First-principles data

Compound & Symmetry & System & Theory & Remark & Result \\
\hline
hexagonal Pd$_{2}$Si (palladium silicide) & P$\bar{6}$2m & free-standing 0.32 nm thick (11-20) film, 5 atomic layers thick, different top and bottom surfaces, top Pd-terminated and truncated 0.44 Å above the next Pd layer down & r2SCAN meta-GGA & this method missed its lab check on elements' work functions & (Φ$_{top}$ + Φ$_{bottom}$)/2 4.70 eV \\
single gas-phase pair of neutral Cl and Zr atoms & - & pair energy minus the sum of the isolated-atom energies, lowest state found & scalar-relativistic Hartree-Fock & not checked against measurements & potential energy of interaction with the atoms 0.25 Å apart 7480.0 eV; potential energy of interaction with the atoms 0.3 Å apart 4903.2 eV; potential energy of interaction with the atoms 0.35 Å apart 3413.7 eV; potential energy of interaction with the atoms 0.4 Å apart 2450.2 eV; potential energy of interaction with the atoms 0.45 Å apart 1743.5 eV; potential energy of interaction with the atoms 0.5 Å apart 1270.7 eV \\